Q: What does r2SCAN+rVV10 give for the hexagonal CdS(11-20)/cubic LiZnN(100) interface?
A: The work of separation is 0.88 J/m^2, the minimum atom–atom distance between film and substrate is 2.17 Å and the dipole-induced potential shift at the interface is 0.62 eV.